| Crystal | Space group | Functional | Bulk modulus B [GPa] |
|---|---|---|---|
| Ag2 Au1 Ba1 Zn1 | I4mm | DFT (PBEsol) | 63 |